At the derived from HSE06, and from the Bethe-Salpeter equation (on r2SCAN's bands, from G0W0's gap), with any spin-orbit correction level, molybdic anhydride (C2/m) (gap: G0W0) shows a first bright exciton energy with spin-orbit correction of 4.35 eV.